When the (11-20) face of Co1 Cu2 Ni3 (P3m1, #156) (7.4 Å thick film) is calculated with HSE, the magnetic moment is 0.8 μB per atom.